We ran PBEsol on As2In3NaSe2 (P-4m2, #115) (remark: doubtful: the gap is so narrow that the bands may be inverted) and found that its harmonic average of the effective mass of holes over crystal directions is 0.095 mₑ.

When MnFe2PdPt2 (P4mm) is calculated with PBEsol (remark: not the ground state), the calculated energy gap is 0.0 eV.

When As2Cu3O8 (P-1, #2) (uniaxial [100] strain of -0.75%) is calculated with PBEsol (remark: not the ground state), the total magnetic moment per atom is 0.2 μB per atom.

We ran rev-vdW-DF2 on AlRuTi (Amm2, #38) (uniaxial [001] strain of +3%) and found that its N(E) within ~0.4 eV of EF is 1.009 states/eV per atom, its E_strain is 7.231 meV atom⁻¹ and its σ_uniaxial (tensile > 0) is 5.201 GPa.

We ran HSE06 on FePt3 (I4/mmm, #139) (ε_biax = +1.5% in the (001) plane) and found that its calculated energy gap is 0.0 eV.

We ran GW (G0W0 from r²SCAN) on hexachlorobenzene (C6Cl6) and found that its calculated energy gap is 6.0 eV.

Experiment gives Mo3Pt (Pm-3n) a = 4.987 Å. When A15 Mo3Pt (Pm-3n) is calculated with r2SCAN, the D_calc is 12.96 g/cm^3, the average distance from each atom to its closest neighbor is 2.565 Å, the a-axis lattice constant is 4.984 Å and the avg. NN distance at the Mo site (14 neighbors) is 2.896 Å.

When Be2Se3Te2Zn3 (Cm, #8) is calculated with PET-OMAD-S+D3(BJ) (machine-learned potential), the formation energy from the elements is -0.5 eV atom⁻¹.

We ran r2SCAN on TaOsAgO6 (P312) (-2% biaxial strain in the (0001) plane) and found that its N(E) within ~0.2 eV of EF is 0.249 states/eV per atom, its degree of spin polarisation around EF is 99.87 %, its maximum site-projected spin moment is 1.572 μ_B, its E_strain is 9.119 meV atom⁻¹ and its mean in-plane stress σ∥ (positive = tensile) is -5.510 GPa.

When LaNi2S4 (I41/a, #88) (AFM, alternating (001) planes) is calculated with PBEsol, the a-axis lattice constant is 6.718 Å, the unit-cell parameter c is 11.47 Å, the D_calc is 4.934 g/cm^3 and the average distance from each atom to its closest neighbor is 2.274 Å.

We ran BEEF-vdW on Ag5Zn4 (I4/mmm, #139) (remark: doubtful: it includes the strain energy of another functional's geometry) and found that its formation energy from the elements is 0.0 eV atom⁻¹.

When As7GaIn6 (R3, #146) is calculated with r2SCAN, the formation energy from the elements is -0.4 eV atom⁻¹.